Computed values

With r²SCAN + T-matrix and Boltzmann transport, we obtain for a Sb-on-As substitution (Sb_As) in cubic boron monoarsenide (neutral defects at 1e20 cm⁻³) (remark: this method missed its lab check) a lattice contribution to the thermal conductivity at 200 K of 296 W/(m·K), a lattice contribution to the thermal conductivity at 400 K of 188 W/(m·K) and a lattice contribution to the thermal conductivity at 600 K of 144 W/(m·K).
With r²SCAN + T-matrix and Boltzmann transport, we obtain for a Sb-on-Zn substitution (Sb_Zn) in IGZO (R3m, No. 160) (ordered host, defect charge +1, defect density 1E20/cm³, carrier scattering of phonons omitted, direction-averaged) (remark: this method missed its lab check on dopants that give free carriers; the defect's scattering is probably a little low; the real, disordered material conducts heat much less well) a lattice contribution to the thermal conductivity at 200 K of 17.7 W/(m·K), a lattice contribution to the thermal conductivity at 400 K of 9.84 W/(m·K) and a lattice contribution to the thermal conductivity at 600 K of 7.03 W/(m·K).
Calculations on V_Si in elemental silicon-I (+2 charge state, 1 × 10²⁰ defects per cm³, excluding phonon scattering by free carriers) with HSE06 (partly with r²SCAN force constants) + T-matrix and Boltzmann transport (remark: the same calculation in r2SCAN missed its lab check on dopants that give free carriers; the change in the bonds probably reaches beyond the atoms calculated; from a small supercell, whose images affect the defect strongly; a lower structure may have been missed; this charge state may not be the stable one; rough, as an atom is too loosely held to be harmonic) yield a lattice contribution to the thermal conductivity at 200 K of 62.4 W/(m·K), a lattice contribution to the thermal conductivity at 400 K of 40.9 W/(m·K) and a lattice contribution to the thermal conductivity at 600 K of 31.2 W/(m·K).
With r²SCAN + T-matrix and Boltzmann transport, we obtain for an In-on-Ga substitution (In_Ga) in monoclinic gallia (octahedral Ga site, neutral charge state, defect concentration 1 × 10²⁰ cm⁻³, directionally averaged) (remark: this method missed its lab check) a lattice contribution to the thermal conductivity at 200 K of 27.1 W/(m·K), a lattice contribution to the thermal conductivity at 400 K of 12.5 W/(m·K) and a lattice contribution to the thermal conductivity at 600 K of 8.20 W/(m·K).
Calculations on a Br-on-C substitution (Br_C) in 3C-carborundum (+3 charge state, 1 × 10²⁰ defects per cm³, excluding phonon scattering by free carriers) with r²SCAN + T-matrix and Boltzmann transport (remark: this method missed its lab check on dopants that give free carriers; the defect's scattering is probably a little low; may not be converged in the phonon mesh) yield a lattice contribution to the thermal conductivity at 200 K of 285 W/(m·K), a lattice contribution to the thermal conductivity at 400 K of 162 W/(m·K) and a lattice contribution to the thermal conductivity at 600 K of 117 W/(m·K).
With PBEsol (partly with r²SCAN force constants) + T-matrix and Boltzmann transport, we obtain for a Cl-on-P substitution (Cl_P) in cubic boron monophosphide (+2 charge state, 1 × 10²⁰ defects per cm³, excluding phonon scattering by free carriers) (remark: the same calculation in r2SCAN missed its lab check on dopants that give free carriers; from a small supercell, whose images affect the defect strongly) a lattice contribution to the thermal conductivity at 200 K of 285 W/(m·K), a lattice contribution to the thermal conductivity at 400 K of 134 W/(m·K) and a lattice contribution to the thermal conductivity at 600 K of 94.5 W/(m·K).
With r²SCAN + T-matrix and Boltzmann transport, we obtain for a Mn-on-Mg substitution (Mn_Mg) in rock salt magnesia (defect conc. 1E20/cm³, zero charge, 5 unpaired e⁻) (remark: this method missed its lab check; leaves out scattering by the defect's spin or reorientation) a lattice contribution to the thermal conductivity at 200 K of 69.1 W/(m·K), a lattice contribution to the thermal conductivity at 400 K of 34.0 W/(m·K) and a lattice contribution to the thermal conductivity at 600 K of 21.9 W/(m·K).
With PBEsol (partly with r²SCAN force constants) + T-matrix and Boltzmann transport, we obtain for a Mo-on-Ga substitution (Mo_Ga) in zinc blende gallium(III) phosphide (charge state +1, 2 unpaired electrons, free-carrier scattering neglected, defect concentration 1 × 10²⁰ cm⁻³) (remark: the same calculation in r2SCAN missed its lab check on dopants that give free carriers; the defect's scattering is probably a little low; leaves out scattering by the defect's spin or reorientation; from a small supercell, whose images affect the defect strongly) a lattice contribution to the thermal conductivity at 200 K of 78.3 W/(m·K), a lattice contribution to the thermal conductivity at 400 K of 41.4 W/(m·K) and a lattice contribution to the thermal conductivity at 600 K of 27.9 W/(m·K).
With r²SCAN + T-matrix and Boltzmann transport, we obtain for Al on C's site in C (Fd-3m) (charge +1, 2 unpaired electrons, no free-carrier scattering, 1e20 defects/cm³) (remark: this method missed its lab check on dopants that give free carriers; leaves out scattering by the defect's spin or reorientation; rough, as its spin state depends on the k-points; sensitive to a small gap between the defect's levels) a lattice contribution to the thermal conductivity at 200 K of 1250 W/(m·K), a lattice contribution to the thermal conductivity at 400 K of 498 W/(m·K) and a lattice contribution to the thermal conductivity at 600 K of 408 W/(m·K).
With r²SCAN + T-matrix and Boltzmann transport, we obtain for a Si-on-P substitution (Si_P) in zinc blende indium(III) phosphide (-1 charge state, 1 × 10²⁰ defects per cm³, excluding phonon scattering by free carriers) (remark: this method missed its lab check on dopants that give free carriers; the defect's scattering is probably a little low; the change in the bonds probably reaches beyond the atoms calculated) a lattice contribution to the thermal conductivity at 200 K of 76.3 W/(m·K), a lattice contribution to the thermal conductivity at 400 K of 35.4 W/(m·K) and a lattice contribution to the thermal conductivity at 600 K of 21.2 W/(m·K).
Calculations on a Te-on-As substitution (Te_As) in zinc blende gallium(III) arsenide (F-43m, No. 216) (+1 charge state, 1 × 10²⁰ defects per cm³, excluding phonon scattering by free carriers) with PBEsol (partly with r²SCAN force constants) + T-matrix and Boltzmann transport (remark: the same calculation in r2SCAN missed its lab check on dopants that give free carriers; the defect's scattering is probably a little low) yield a lattice contribution to the thermal conductivity at 200 K of 40.3 W/(m·K), a lattice contribution to the thermal conductivity at 400 K of 20.6 W/(m·K) and a lattice contribution to the thermal conductivity at 600 K of 13.6 W/(m·K).
Calculations on Cu at an interstitial site (Cu_i) in zinc blende aluminium arsenide (F-43m, No. 216) (+1 charge state, 1 × 10²⁰ defects per cm³, excluding phonon scattering by free carriers) with PBEsol (partly with r²SCAN force constants) + T-matrix and Boltzmann transport (remark: the same calculation in r2SCAN missed its lab check on dopants that give free carriers; the defect's scattering is probably a little low) yield a lattice contribution to the thermal conductivity at 200 K of 38.3 W/(m·K), a lattice contribution to the thermal conductivity at 400 K of 22.1 W/(m·K) and a lattice contribution to the thermal conductivity at 600 K of 15.8 W/(m·K).
Calculations on Fe at an interstitial site (Fe_i) in w-aluminium nitride (charge state +1, 3 unpaired electrons, free-carrier scattering neglected, defect concentration 1 × 10²⁰ cm⁻³, directionally averaged) with HSE06 (partly with r²SCAN force constants) + T-matrix and Boltzmann transport (remark: the same calculation in r2SCAN missed its lab check on dopants that give free carriers; the defect's scattering is probably a little low; leaves out scattering by the defect's spin or reorientation) yield a lattice contribution to the thermal conductivity at 200 K of 224 W/(m·K), a lattice contribution to the thermal conductivity at 400 K of 117 W/(m·K) and a lattice contribution to the thermal conductivity at 600 K of 82.4 W/(m·K).
With HSE06 (partly with r²SCAN force constants) + T-matrix and Boltzmann transport, we obtain for a W-on-Ga substitution (W_Ga) in wurtzite gallium(III) nitride (P63mc, No. 186) (defects of charge +3 at 1×10²⁰ cm⁻³, no scattering by free electrons or holes, mean over crystal directions) (remark: the same calculation in r2SCAN missed its lab check on dopants that give free carriers; the defect's scattering is probably a little low; from a small supercell, whose images affect the defect strongly) a lattice contribution to the thermal conductivity at 200 K of 130 W/(m·K), a lattice contribution to the thermal conductivity at 400 K of 71.0 W/(m·K) and a lattice contribution to the thermal conductivity at 600 K of 51.8 W/(m·K).
Calculations on Si at an interstitial site (Si_i) in alpha-aluminium oxide (defects of charge +4 at 1×10²⁰ cm⁻³, no scattering by free electrons or holes, mean over crystal directions) with r²SCAN + T-matrix and Boltzmann transport (remark: this method missed its lab check on dopants that give free carriers; the defect's scattering is probably a little low) yield a lattice contribution to the thermal conductivity at 200 K of 46.3 W/(m·K), a lattice contribution to the thermal conductivity at 400 K of 21.0 W/(m·K) and a lattice contribution to the thermal conductivity at 600 K of 14.5 W/(m·K).
With HSE06 (partly with r²SCAN force constants) + T-matrix and Boltzmann transport, we obtain for P on Si's site in zinc-blende GeSi (F-43m) (ordered model, charge +1, no free-carrier scattering, 1e20 defects/cm³) (remark: the same calculation in r2SCAN missed its lab check on dopants that give free carriers; the real, disordered material conducts heat much less well) a lattice contribution to the thermal conductivity at 200 K of 181 W/(m·K), a lattice contribution to the thermal conductivity at 400 K of 91.3 W/(m·K) and a lattice contribution to the thermal conductivity at 600 K of 60.5 W/(m·K).
With HSE06 (partly with r²SCAN force constants) + T-matrix and Boltzmann transport, we obtain for Mo on B's site in BN (F-43m) (charge +1, 2 unpaired electrons, no free-carrier scattering, 1e20 defects/cm³) (remark: the same calculation in r2SCAN missed its lab check on dopants that give free carriers; the defect's scattering is probably a little low; leaves out scattering by the defect's spin or reorientation; from a small supercell, whose images affect the defect strongly) a lattice contribution to the thermal conductivity at 200 K of 406 W/(m·K), a lattice contribution to the thermal conductivity at 400 K of 314 W/(m·K) and a lattice contribution to the thermal conductivity at 600 K of 274 W/(m·K).
Calculations on a Sn-on-Ga substitution (Sn_Ga) in zinc blende gallium(III) antimonide (+1 charge state, 1 × 10²⁰ defects per cm³, excluding phonon scattering by free carriers) with r²SCAN + T-matrix and Boltzmann transport (remark: this method missed its lab check on dopants that give free carriers; the defect's scattering is probably a little low) yield a lattice contribution to the thermal conductivity at 200 K of 42.8 W/(m·K), a lattice contribution to the thermal conductivity at 400 K of 21.5 W/(m·K) and a lattice contribution to the thermal conductivity at 600 K of 13.8 W/(m·K).
Calculations on a C-on-Si substitution (C_Si) in β-trisilicon tetranitride (1E20 defects/cm3 of charge -2, C relaxes away from the ideal site, no phonon scattering by carriers, direction-averaged) with r²SCAN + T-matrix and Boltzmann transport (remark: this method missed its lab check on dopants that give free carriers; the defect's scattering is probably a little low; this method makes the pure crystal's conductivity far too high) yield a lattice contribution to the thermal conductivity at 200 K of 174 W/(m·K), a lattice contribution to the thermal conductivity at 400 K of 85.8 W/(m·K) and a lattice contribution to the thermal conductivity at 600 K of 58.5 W/(m·K).
Calculations on H on Ge's site in diamond-cubic Ge (Fd-3m) (charge -3, H relaxed off the site, like an interstitial beside a vacancy, no free-carrier scattering, 1e20 defects/cm³) with r²SCAN + T-matrix and Boltzmann transport (remark: this method missed its lab check on dopants that give free carriers; rough, as its electronic state depends on the k-points; rough, as an atom is too loosely held to be harmonic; sensitive to a small gap between the defect's levels) yield a lattice contribution to the thermal conductivity at 200 K of 26.6 W/(m·K), a lattice contribution to the thermal conductivity at 400 K of 17.7 W/(m·K) and a lattice contribution to the thermal conductivity at 600 K of 13.6 W/(m·K).
With PBEsol (partly with r²SCAN force constants) + T-matrix and Boltzmann transport, we obtain for B on In's site in bixbyite In2O3 (Ia-3) (C2-symmetric In site, neutral, B relaxed off the site, like an interstitial beside a vacancy, 1e20 defects/cm³) (remark: the same calculation in r2SCAN missed its lab check) a lattice contribution to the thermal conductivity at 200 K of 12.5 W/(m·K), a lattice contribution to the thermal conductivity at 400 K of 6.87 W/(m·K) and a lattice contribution to the thermal conductivity at 600 K of 4.99 W/(m·K).
With PBEsol (partly with r²SCAN force constants) + T-matrix and Boltzmann transport, we obtain for Fe at an interstitial site (Fe_i) in monoclinic hafnium dioxide (P21/c, No. 14) (charge state +3, 3 unpaired electrons, free-carrier scattering neglected, defect concentration 1 × 10²⁰ cm⁻³, directionally averaged) (remark: the same calculation in r2SCAN missed its lab check on dopants that give free carriers; the defect's scattering is probably a little low; leaves out scattering by the defect's spin or reorientation; the host's anharmonic force constants fit less well than usual) a lattice contribution to the thermal conductivity at 200 K of 14.9 W/(m·K), a lattice contribution to the thermal conductivity at 400 K of 7.95 W/(m·K) and a lattice contribution to the thermal conductivity at 600 K of 5.63 W/(m·K).
Calculations on H on O's site in wurtzite BeO (P63mc) (charge -1, H relaxed off the site, like an interstitial beside a vacancy, no free-carrier scattering, 1e20 defects/cm³, averaged over directions) with PBEsol (partly with r²SCAN force constants) + T-matrix and Boltzmann transport (remark: the same calculation in r2SCAN missed its lab check on dopants that give free carriers; the defect's scattering is probably a little low) yield a lattice contribution to the thermal conductivity at 200 K of 253 W/(m·K), a lattice contribution to the thermal conductivity at 400 K of 134 W/(m·K) and a lattice contribution to the thermal conductivity at 600 K of 95.8 W/(m·K).
Calculations on a H-on-P substitution (H_P) in zinc blende aluminium phosphide (zero net charge, vacancy-interstitial-type complex with hydrogen off-center, concentration 1x10^20 cm^-3) with PBEsol (partly with r²SCAN force constants) + T-matrix and Boltzmann transport (remark: the same calculation in r2SCAN missed its lab check) yield a lattice contribution to the thermal conductivity at 200 K of 43.1 W/(m·K), a lattice contribution to the thermal conductivity at 400 K of 25.5 W/(m·K) and a lattice contribution to the thermal conductivity at 600 K of 18.7 W/(m·K).